Simulation summary

Compound	Case	Method	Remark	Change in adsorbate binding energy from the clean surface (positive = weakened, negative = strengthened) [eV]
IrCl(CO)$_3$ on the Si-terminated IrSi(011) surface (axes b < a < c) with a precoverage of 10.2 H per nm²	surface cell area 1.57 nm²	rev-vdW-DF2	this method missed its lab check on clean surfaces; the layer rearranges into a higher form than its reference, and a lower one may exist; an adsorbed state may be short-lived; it may split as it lands	0.83
SiH$_3$ on Me-amd-precovered Ru(0001) (3.1 Me-amd/nm²)	1.59 nm² cell, Me-amd: N,N'-dimethylacetamidinate	RPBE//rev-vdW-DF2	the same calculation in rev-vdW-DF2 missed its lab check on clean surfaces; the clean surface's cell may differ in width	0.94
CH$_3$ adsorbed on Mo(110) with a precoverage of 2.9 (CH$_3$)$_3$CN nm⁻²	surface cell area 1.75 nm²	rev-vdW-DF2	this method missed its lab check on clean surfaces; the clean surface's cell may differ in width	0.13
CH$_3$(ad) on a Rh(211) slab preloaded with 1.7 C5H4Et groups per nm²	surface cell area 1.78 nm²	rev-vdW-DF2	this method missed its lab check on clean surfaces; the clean surface's cell may differ in width	0.03